ligand redistribution Ti(CH3)2I2(g) + Al(CH3)3(g) → Ti(CH3)3I(g) + Al(CH3)2I(g) / PW6B95-D3(BJ)//ωB97X-D3(BJ) (remark: not checked against measurements; the saddle lies below the separated products; a lower saddle may exist; part of the path wasn't followed, so the barrier may be higher) / transition-state enthalpy at 298 K (relative to the separated reactants, singlet path): 11.3 kJ/mol
the gas-phase oxidative addition Pt(CH3)2(CO) + HBr → PtH(CH3)2Br(CO) / CCSD(T)//ωB97X-D3(BJ) (remark: the same calculation in ωB97M-V missed its lab check on activation energies; part of the path wasn't followed, so the barrier may be higher; its basis overbinds saddles with such heavy atoms, so the barrier is probably too low) / transition-state enthalpy at 298 K (relative to the separated reactants, singlet path): -41.6 kJ/mol
gas-phase reaction Co(acac)2 + BCl3 → Co(acac)Cl + BCl2OC(CH3)(CHC(CH3)(O)), acac: acetylacetonate / PW6B95-D3(BJ)//ωB97X-D3(BJ) (remark: not checked against measurements) / transition-state enthalpy at 298 K (relative to the separated reactants, quartet path, step 1 of 2): -26.8 kJ/mol
oxidative addition IrCl3(g) + CH4(g) → IrH(CH3)Cl3(g) / PBE0-D3(BJ)//ωB97X-D3(BJ) (remark: the same calculation in ωB97M-V missed its lab check on activation energies; part of the path wasn't followed, so the barrier may be higher; strong spin-orbit coupling is left out) / transition-state enthalpy at 298 K (relative to the separated reactants, triplet path): 19.2 kJ/mol
ligand redistribution MoO2Cl2(g) + BBr3(g) → MoO2BrCl(g) + BBr2Cl(g) / CCSD(T)//ωB97X-D3(BJ) (remark: not checked against measurements; its basis overbinds saddles with such heavy atoms, so the barrier is probably too low) / transition-state enthalpy at 298 K (relative to the separated reactants, singlet path, step 1 of 2): 25.4 kJ/mol
gas-phase ligand exchange Ir(acac)(cod) + AlCl3 → Ir(cod)Cl + Al(acac)Cl2, acac: acetylacetonate, cod: 1,5-cyclooctadiene / PW6B95-D3(BJ)//ωB97X-D3(BJ) (remark: not checked against measurements; a lower saddle may exist) / transition-state enthalpy at 298 K (relative to the separated reactants, singlet path, step 1 of 2): -23.3 kJ/mol
the gas-phase silylation IrCl3 + SiH2Cl2 → Ir(SiHCl2)Cl2 + HCl / PW6B95-D3(BJ)//ωB97X-D3(BJ) (remark: not checked against measurements; strong spin-orbit coupling is left out) / transition-state enthalpy at 298 K (relative to the separated reactants, triplet path, step 1 of 2): -88.1 kJ/mol